Calculated properties

| crystal | system | theory | shortest intracluster Mg–Mg distance [Å] | shortest distance to a surface Ta atom [Å] | Bader charge transfer from the cluster to the support (positive when the cluster loses electrons) [e] | total Hirshfeld spin moment of the cluster [μB] | adhesion energy relative to the free cluster frozen in its supported geometry (positive = bound) [eV] |
|---|---|---|---|---|---|---|---|
| a 3-atom Mg cluster on bare θ-TaN(0001), ending in Ta | lowest flat-lying form | PBEsol | 3.16 | 2.90 | 2.50 | 0.0 | 6.31 |